DFT results

compound, symmetry, method, largest persistent d-electron local moment in the paramagnet [μB], max. instantaneous d moment [μB], mass enhancement factor
Ru₃Al₂Ge, P2/m, PBEsol+DMFT, 0.098, 1.418, 1.161